Simulation summary

Formula; Symmetry; Case; Method; Remark; Formation energy (EF = Eg/2) [eV]
wurtz-stannite Cu2HgSiSe4; -; La_Hg, at the chemical potential limit most favorable to the defect; r2SCAN with HSE06 band edges; -; 1.28
trigonal MgZn2N2; P-3m1; Zn_i, host decomposition products as atomic reservoirs; r2SCAN with HSE06 band edges; further charges may be stable; 2.34
monoclinic NbS4; C2/c; P_S, 8f site at (0.25, 0.44, 0.56), most favorable growth conditions for the defect; r2SCAN+rVV10 with HSE06 band edges; -; 1.99
β-Ga2Se3; Cc; Se_Ga, 4a site at x = 0.03, y = 0.25, z = 0.5, growth conditions giving the lowest defect formation energy; r2SCAN with HSE06 band edges; -; 1.02